* AlN (No. 186), wurtzite, (0001)[1-100] shear under constant 2 GPa hydrostatic tension, other stress components relaxed, stress and strain relative to the hydrostatic state: PBEsol shear component of the Cauchy stress at an imposed shear strain of 21% 17.5 GPa, shear component of the Cauchy stress at an imposed shear strain of 24.5% 18.6 GPa, shear component of the Cauchy stress at an imposed shear strain of 28% 19.2 GPa, shear component of the Cauchy stress at an imposed shear strain of 31.5% 18.9 GPa, shear component of the Cauchy stress at an imposed shear strain of 35% 16.8 GPa
* Si (No. 227), under (001)[100] shear, all other stress components relaxed: RPBE shear component of the Cauchy stress at an imposed shear strain of 21% 12.4 GPa